## aminated monoclinic HfO2(001), with 3.8 bridging NH2 and 3.8 bridging OH per nm², surface Hf atom (bonded to 5 O and N, and to F of the adsorbate; 1.1 Å below the adsorbate-free surface's top heavy atom) beside reacted XeF2 (split into Xe (with no bond to the surface) and 2 × F (on Hf)), coverage 0.95 per nm²
r2SCAN+rVV10 results
remark: the surface is metastable, as it has a lower form; other products may be lower
distance from Hf to its nearest bonded O neighbour: 2.00 Å
length of the longest hafnium–oxygen bond: 2.35 Å
bonded Hf–N distance: 2.20 Å
Hf–F bond length to the adsorbate: 2.00 Å